When the (100) surface plane of K₂TlVSe₄ (space group I4̄2m) (7.8 Å film) is calculated with DFT (LDA) (remark: doubtful: it includes the strain energy of another functional's geometry), the surface energy σ is 0.26 J m⁻².
When the (001) surface of Ta4In (space group I4/m) (6.9 Å film) is calculated with r2SCAN-L, the density of states within about 0.2 eV of the Fermi energy is 0.855 states/eV per atom.
We ran rev-vdW-DF2 on the (11-20) surface of Hf4C2SiGe (space group P-6m2) (8.1 Å film) and found that its theoretical energy gap is 0.00 eV.
We ran PET-OMAD-S (machine-learned potential) on the neutral Zr vacancy (site 2 of 2) in HfZr₆In (space group P6̄m2) (24-atom cell, from the pure elements) and found that its defect formation energy is 2.26 eV.
We ran optB86b-vdW on ZrTeS₄ (space group P2/m) and found that its theoretical energy gap is 1.02 eV.
We ran DFT-r2SCAN on the (100) surface plane of CrB-type ScSi (9.9 Å film) and found that its E_vac − EF is 3.99 eV.
We ran DFT-PBEsol on the (112̄0) surface plane of SrZn₂ (space group P6/mmm) (11.1 Å film) and found that its density of states within about 0.2 eV of the Fermi energy is 0.735 states/eV per atom.
We ran r2SCAN+D3(BJ) on a neutral P vacancy (site 2 of 4) in In3Al3P4As2 (space group P3m1) (36-atom cell) (remark: doubtful: the moment doesn't fit the electron count, so bands are partly filled on this k-mesh) and found that its M_tot per cell is 0.875 μ_B and its largest on-site spin moment is 0.117 μ_B.
When Ti₄NbGe₃ (space group I4/mcm) is calculated with DFT-PBEsol, the E_f is -0.70 eV per atom.
We ran PET-OMat-S (machine-learned potential) on SrMgAgAl₂ (space group Imm2) and found that its G_Hill is 19.35 GPa, its Young's modulus (Voigt–Reuss–Hill average) is 50.89 GPa, its Voigt-Reuss-Hill Poisson ratio ν_VRH is 0.315, its longitudinal acoustic velocity (polycrystalline average) is 4.324 km s⁻¹, its polycrystalline transverse sound velocity is 2.247 km s⁻¹ and its θD from elastic constants is 260.6 K.
We ran r2SCAN+SOC on the (110) surface plane of PdTl₂F₆ (space group Fm3̄m) (6.0 Å film) (remark: doubtful: it includes the strain energy of another functional's geometry) and found that its surface energy σ is 0.13 J m⁻².
We ran DFT-PBEsol on the (100) surface plane of Au₃Sn₂Sb (space group C2/c) (10.2 Å film) and found that its density of states within about 0.2 eV of the Fermi energy is 0.276 states/eV per atom.
We ran DFT-PBEsol on the (110) surface plane of RuNi₄Ga₅ (space group P4/mmm) (8.3 Å film) and found that its E_vac − EF is 4.83 eV.
When Ag₂GaAl₄ (space group R3̄m) is calculated with DFT (LDA) (remark: doubtful: it includes the strain energy of another functional's geometry), the E_f is -0.05 eV per atom.
We ran WC on the (110) surface plane of MgWRh₂ (space group P4/mmm) (10.1 Å film) and found that its density of states within about 0.2 eV of the Fermi energy is 0.614 states/eV per atom.
We ran PBEsol+SOC on the (110) surface plane of alpha-Fe (5.9 Å film) and found that its E_vac − EF is 5.03 eV. As measured, the (110) surface of Fe (Im-3m) has a work function of 5 eV (single crystal, (110) face).